Simulation summary

r2SCAN+D4 run on KHF2 [R-3m] finished: mean electronic relative permittivity = 1.674, long-wavelength refractive index (mean over directions) = 1.294, birefringence (extraordinary less ordinary index) = 0.045; vs experimental value: KHF2 (I4/mcm): refractive index = 1.354 (single crystal, at 589 nm, in the basal plane)
PBEsol run on SrHSCl [P63mc, no. 186] finished: mean electronic relative permittivity = 2.912, long-wavelength refractive index (mean over directions) = 1.706, birefringence (extraordinary less ordinary index) = -0.104, lowest optical phonon at the zone centre (negative if imaginary) = 11.90 cm⁻¹
EV93 run on Fr3ScF6 [I4/m] finished: mean electronic relative permittivity = 2.366, long-wavelength refractive index (mean over directions) = 1.538, birefringence (extraordinary less ordinary index) = 0.009
EV93 run on Cu2AlGaS4 [I-4, no. 82] finished: mean electronic relative permittivity = 6.672, long-wavelength refractive index (mean over directions) = 2.583